DFT results

| Formula | Symmetry | Method | E$_{form}$ [eV atom⁻¹] |
|---|---|---|---|
| HgGeTe | No. 31 | PET-OMAD-S (machine-learned potential) | 0.01 |